First-principles data

Task: estimate the SOGGA result for orthorhombic Co$_2$FeB (Pnma) (remark: doubtful: it includes the strain energy of another functional's geometry).
Answer: formation enthalpy -0.27 eV atom⁻¹

Task: estimate the PBEsol result for orthorhombic FeLiN (Pmn2$_1$).
Answer: V/N 9.3 Å³/atom

Task: estimate the BEEF-vdW result for Os2Co3Ge (P-3m1).
Answer: calculated band gap E$_g$ 0.00 eV

Task: estimate the SOGGA result for MnFe2MgN (P4/mmm) (+2% biaxial strain in the (001) plane).
Answer: V/N 10.9 Å³/atom

Task: estimate the LDA result for cubic CrC (Fm-3m).
Answer: near-Fermi-level density of states (DOS, window half-width ≈ 0.2 eV) 1.087 states/eV per atom, average Fermi velocity 2.880 10⁵ m/s, spin polarisation near the Fermi level 33.52 % and maximum atom-resolved spin moment 0.517 Bohr magnetons

Q: What does HSE06 give for trigonal Mg$_6$SeS$_2$Te$_3$ (P31m) ((0001) biaxial strain, ε = -0.5%) (remark: doubtful)?
A: The directionally averaged hole effective mass (harmonic mean) is 0.476 m_e.

Q: What does r²SCAN give for SrCaO2 (P-3m1)?
A: The formation enthalpy is -2.96 eV atom⁻¹.

Task: estimate the r2SCAN+D3(BJ) result for SiSSe (Pm).
Answer: calculated band gap E$_g$ 1.20 eV

Task: estimate the PBEsol result for trigonal Ru$_2$Cu$_3$Ti$_5$ (P3m1) (constrained to the Ti$_5$Cu$_3$Al$_2$ lattice).
Answer: near-Fermi-level density of states (DOS, window half-width ≈ 0.2 eV) 1.093 states/eV per atom

Task: estimate the HSE06 result for orthorhombic VPSe (Immm).
Answer: maximum atom-resolved spin moment 1.181 Bohr magnetons

Task: estimate the r2SCAN+D3(BJ) result for triclinic C$_{10}$H$_4$Cl$_2$N$_2$S (P-1) (external pressure of 1.5 GPa) (remark: doubtful).
Answer: m$_e$* 1.97 m_e

Task: estimate the HSE06 result for Pb2MgZnTe4 (Pm).
Answer: calculated band gap E$_g$ 1.60 eV

Q: What does r²SCAN give for rhombohedral TiMnCl$_6$ (R-3) (remark: doubtful)?
A: The directionally averaged hole effective mass (harmonic mean) is 1.051 m_e.

Task: estimate the PBEsol result for tetragonal PtPdCaGe$_2$ (I-4m2).
Answer: V/N 18.4 Å³/atom

Q: What does PET-OMat-S (machine-learned potential) give for rhombohedral BiAg$_3$Rb$_2$KSb (R3m)?
A: The bulk modulus B is 15 GPa.

Task: estimate the BEEF-vdW result for trigonal Sc$_2$GeTe (P-3m1).
Answer: near-Fermi-level density of states (DOS, window half-width ≈ 0.4 eV) 0.679 states/eV per atom